GGA-PBEsol predicts that Al5P4As [I-4] ((001)-plane biaxial strain: -3%) has a lowest zone-center optical phonon frequency (negative if imaginary) of 131.9 cm-1, an orientationally averaged electronic relative permittivity εr,∞ of 8.585 and a zero-frequency electronic refractive index (directional average) of 2.930.
GGA-PBE predicts that CdSiO3 [Cm] has a formation energy from the elements of -1.78 eV atom⁻¹. In the lab, CdSiO3 (phase not stated) shows a formation enthalpy of -1189 kJ/mol (298 K).